orthorhombic LaTaO4, Co atom occupying a Ta lattice site, 1 in 4; r2SCAN+rVV10 (remark: doubtful); calculated widest gap near the Fermi level: 1.202 eV
Ga2 Pd2 Pt1 Rh1 (Pmc2_1), (110) facet, 10.8 Å film; r2SCAN meta-GGA; density of states within about 0.2 eV of the Fermi level: 0.509 states/eV per atom
Au3 Pt4 Zn1 (Fmm2); PET-OMAD-S (machine-learned potential); bulk modulus: 202 GPa
Ge1 O4 Si1 (P-42_1m), (001) facet, 11.2 Å film; DFT-LDA (remark: doubtful: it includes the strain energy of another functional's geometry); surface energy: 2.89 J/m²
Ge1 La2 Ni2 Si1 (P-6m2), (11-20) facet, 6.1 Å film; r2SCAN meta-GGA; work function: 3.33 eV
BaCa2Br6 (P-31m); DD-RSH-CAM; calculated widest gap near the Fermi level: 7.685 eV; calculated gap between filled and empty levels: 7.685 eV
NbCo3 (R-3m), (0001) surface, 8.2 Å film; r2SCAN meta-GGA; magnetic moment: 0.64 μB per atom
O3 Y2 (R-3c); MACE-MPA-0 (machine-learned potential); elastic constant C44: 62.37 GPa; Poisson's ratio (Hill average): 0.306; longitudinal speed of sound in a polycrystal: 6.525 km/s; transverse speed of sound in a polycrystal: 3.449 km/s; elastic Debye temperature: 465.9 K; vs measured: O3 Y2 (Ia-3): Poisson's ratio = 0.3; O3 Y2 (bixbyite, Ia-3): Debye temperature = 460 K; O3 Y2 (cubic, Ia-3): longitudinal speed of sound = 6.66 km/s (polycrystal, 298 K, resonance), transverse speed of sound = 3.609 km/s (polycrystal, 298 K, resonance)